* yttrium scandium nitride YSc4N5 (space group R-3m, No. 166): PET-MAD-S 1.6 (machine-learned potential) volume 12 Å³/atom